DFT results

InGaTeSe (Ima2)
functional: PET-OMAD-S (machine-learned potential)
remark: doubtful: the cell and its end members may not have kept one structure
ΔH_mix relative to InGaSe2 (I4/mcm) and InGaTe2 (I4/mcm): 12.01 meV/atom